Computed values

compound & space group & case & functional & remark & result \\
\hline
WTiC2 & P31m & - & DFT (PBEsol) & without LO-TO splitting & highest-frequency Γ mode without LO–TO splitting 816 cm⁻¹ \\
Mg2Au2Ag & P4/mbm & (101) facet, 11.9 Å thick film & HSE06 hybrid DFT & - & density of electronic states g(E) within roughly 0.2 eV on either side of the Fermi level 0.283 states/eV per atom \\
LaPdP & P6_3/mmc & Ca_{La} center, 1 in every 8 substituted & r2SCAN meta-GGA & doubtful & density of electronic states g(E) within roughly 0.4 eV on either side of the Fermi level 0.187 states/eV per atom \\
YScPd2 & - & (110)-oriented film, thickness ~7 Å, Ni replacing the outermost Pd atoms & MS-B86bl & - & work function Φ 3.16 eV \\
TiN3Cl3 & P-1 & V_{Cl}^× center (site 2 of 3), supercell size: 28 atoms, reference: pure elements & HSE06+D3(BJ) & doubtful: it includes the strain energy of another functional's geometry & defect formation enthalpy ΔHf 2.04 eV \\
LaZrNi2Ge2 & P-3m1 & (11-20) facet, 8.3 Å thick film & rev-vdW-DF2 & - & density of electronic states g(E) within roughly 0.2 eV on either side of the Fermi level 0.808 states/eV per atom \\
perovskite zinc metagermanate & Pnma & Pt_{Zn} center, 1 in every 8 substituted & r²SCAN+rVV10 & - & substitutional energy 5.19 eV \\
KNiAu3C6N6 & P312 & neutral N-on-C antisite, 34-atom cell & HSE06 hybrid DFT & - & computed widest band gap in the vicinity of the Fermi level 1.587 eV; computed HOMO-LUMO gap 1.197 eV; M_tot per cell 3 Bohr magnetons; maximum spin magnetic moment on a single atom 1.726 Bohr magnetons \\
KCd2Zn2As3 & R-3m & (11-20) facet, 6.3 Å thick film & HSE12 & - & computed Eg 1.36 eV \\
Y4AgSeS2 & P2/m & - & DFT (PBEsol) & - & density of electronic states g(E) within roughly 0.4 eV on either side of the Fermi level 0.521 states/eV per atom \\
Zr2RuGe2 & P4/mbm & V_{Ru}^× center, 30-site supercell & r2SCAN meta-GGA & - & average displacement of first-nearest-neighbor atoms away from the defect site -0.030 angstrom; maximum atomic displacement in the host lattice 0.144 angstrom \\
Al2CS & I-42d & (110) facet, 7.1 Å thick film & WC & - & EA 3.72 eV \\
Zr2Ta3Si4 & P2_1/c & - & rev-vdW-DF2 & - & density of electronic states g(E) within roughly 0.4 eV on either side of the Fermi level 0.358 states/eV per atom \\
Ba3V2O8 & R-3m & Ir substituting for V, 1 in 8 & r2SCAN meta-GGA & - & a 5.806 angstrom; cell length c 21.38 angstrom; mean distance between the dopant and its 4 nearest neighbours 1.866 angstrom; change in average atomic volume 0.471 % \\
Ti5AlPb2 & I4/mcm & (101) facet, 9.3 Å thick film & SevenNet-l3i5 (machine-learned potential) & - & surface formation energy 1.06 J m⁻² \\
inverse perovskite La3InN & - & V_{In}^× center, 40-site supercell & r2SCAN meta-GGA & - & density of electronic states g(E) within roughly 0.4 eV on either side of the Fermi level 0.645 states/eV per atom \\